DFT results

| crystal | case | method | remark | surface stress along the cell's 5.12 Å edge (positive if tensile) [N/m] | surface stress perpendicular to the cell's 5.12 Å edge (positive if tensile) [N/m] | magnitude of the shear surface stress along the cell's 5.12 Å edge [N/m] |
|---|---|---|---|---|---|---|
| free-standing (11-20)-cut membrane of corundum-structured Al2O3 (R-3c) comprising 6 cationic layers | indices in the a, b, c = 4.8, 4.8, 13.0 Å setting, adsorbate-free | r2SCAN+rVV10 | not checked against measurements | 0.50 | 3.37 | 1.27 |